Calculated properties

[PET-OMat-S (machine-learned potential)] CdHg3Te4 [Pm-3m]: ΘD (elastic) = 158.9 K
[PBE] NbRuO4 [P21/c, monoclinic]: DOS within ~0.4 eV of EF = 0.544 states/eV per atom, spin polarization near the Fermi level = -48.38 %, maximum atom-resolved spin moment = 0.708 Bohr magnetons